Task: estimate the HSE06 hybrid DFT result for a Si dangling bond (backed by three O) near the interface of SiO2 on Si(110) (model 2) (3.5 Å into the amorphous SiO2 from interface 1, total charge 0, reaction: Si• + H2 → Si-H + H) (remark: one path at one site in one model; this method missed its lab check).
Answer: initial-state energy relative to the isolated neutral dangling bond and gas-phase H₂ 0.13 eV, energy of the transition state with respect to the neutral dangling bond plus free H₂ 0.76 eV, energy change from the isolated neutral dangling bond and gaseous H₂ to the final state 0.50 eV and reaction energy for infinitely separated reactants and products 0.42 eV

Task: estimate the r2SCAN meta-GGA result for a near-interface dangling-bond defect on a C atom bonded to three Si atoms, in SiO₂ on the polar (0001)/(000-1) surfaces of 4H-SiC (0.8 Å into the 4H-SiC from interface 2, the C face, (000-1), of 4H-SiC against SiO2, total charge 0, reaction: C• + H2 → C-H + H) (remark: one path at one site in one model; the H2 is bound to the site; the released atom ends up bonded, not free; the start is hardly a minimum; the same calculation in HSE06 missed its lab check).
Answer: initial-state energy relative to the isolated neutral dangling bond and gas-phase H₂ 1.10 eV